Computed values

- K$_2$Ca$_2$SbBi [P4mm]: DFT (r2SCAN) enthalpy of formation -0.93 eV per atom
- Al4PBiSb2 [P-4m2]: DFT (r2SCAN) directionally averaged hole effective mass (harmonic mean) 0.187 m_0
- HfSi$_3$C$_4$ [P$\bar{4}$m2]: mBEEF (remark: doubtful) directionally averaged hole effective mass (harmonic mean) 0.725 m_0
- BeCd$_3$Se$_4$ [I$\bar{4}$2m]: vdW-DF3-opt1 V/N 25.1 Å3/atom